Q: What does DFT (PBEsol) give for monoclinic Lu2Si2O7 (lutetium pyrosilicate) (C2/m, #12)?
A: The average of the 6 shortest interatomic distances from the Lu site is 2.220 Å.